Simulation summary

At the r2SCAN level, Mg5Cu6Zn in Immm, orthorhombic shows an optical reflectivity R at 450 nm of 78 %, an optical reflectivity R at 550 nm of 77 %, an optical reflectivity R at 633 nm of 65 % and an optical reflectivity R at 650 nm of 66 %.